Simulation summary

Calculations on Ba₂AgAuAs₂ (P-6m2, #187) with r2SCAN+rVV10 yield a computed band-gap energy of 0.00 eV.

Calculations on CdH₂Se₂O₈ (P2₁/c, #14) with DFT-r2SCAN yield a computed band-gap energy of 3.63 eV.

Calculations on CaCuPdF₆ (P4₂nm, #102) with DFT-HSE06 yield a computed band-gap energy of 3.54 eV.

With DFT-HSE06, we obtain for RbVO₂(SeO₄)·3H₂O (P2₁, #4) a computed band-gap energy of 4.60 eV.

With DFT-r2SCAN, we obtain for PdPt2Ag6 (C2/m) a computed band-gap energy of 0.00 eV.

With r2SCAN+U+rVV10, we obtain for Tl₂SrCrCl₆ (P-1, #2) a computed band-gap energy of 1.55 eV.

Calculations on KPO₂F₂ (Pnma, #62) with DFT-HSE06 yield a computed band-gap energy of 7.38 eV.

Calculations on Sb₂O₂(CO₃) (Cm, #8) with r2SCAN+rVV10 yield a computed band-gap energy of 2.81 eV.

With DFT-HSE06, we obtain for CeCmZr2O7 (Imma) a computed band-gap energy of 2.93 eV.

With DFT-HSE06, we obtain for CaNb₂N₄ (Cmcm, #63) a computed band-gap energy of 1.02 eV.

Calculations on CrNb₃(PO₄)₆ (R3, #146) with DFT-HSE06 yield a computed band-gap energy of 3.95 eV.

With DFT-HSE06, we obtain for CsIrPoO₆ (Imma, #74) a computed band-gap energy of 0.13 eV.

Calculations on BaCu₆Ge₂ (P4/mmm, #123) with DFT-HSE06 yield a computed band-gap energy of 0.00 eV.

With DFT-HSE06, we obtain for Sr₃Fe₂N₄ (Pnna, #52) a computed band-gap energy of 2.29 eV.

With DFT-HSE06, we obtain for Zn2SnTe4 (P-42m) a computed band-gap energy of 0.36 eV.

With DFT-HSE06, we obtain for Y₄PdGe₃ (Pmm2, #25) a computed band-gap energy of 0.00 eV.